Formula, Symmetry, Case, Functional, Spin density integrated over the atom's Voronoi cell [electrons]
3C-silicon carbide, F4̄3m, "v_Si-N_C pair, 3C polytype, charge -1, spin 1, about C3v symmetry, nucleus: C with 4 Si at 1.88 to 1.91 Å, 2.97 Å from the atom with the most spin, mean of 6 alike", r2SCAN on HSE06 geometries, 0.032